DFT results

Tl<sub>3</sub>BS<sub>3</sub> (P2<sub>1</sub>/m) was studied in DD-RSH-CAM with spin-orbit coupling, where its calculated DD-RSH-CAM minimum direct gap minus fundamental gap equals 0.25 eV.
Within DD-RSH-CAM with spin-orbit coupling, YScO<sub>2</sub>(O<sub>2</sub>) (Cm) is found to have a calculated DD-RSH-CAM minimum direct gap minus fundamental gap of 0.20 eV.
Within DD-RSH-CAM with spin-orbit coupling, ordered ZnTe<sub>0.2</sub>Se<sub>0.8</sub> (I-4m2) is found to have a calculated DD-RSH-CAM minimum direct gap minus fundamental gap of 0.00 eV.
Within DD-RSH-CAM, NaOCN (Cm) is found to have a calculated DD-RSH-CAM minimum direct gap minus fundamental gap of 0.19 eV.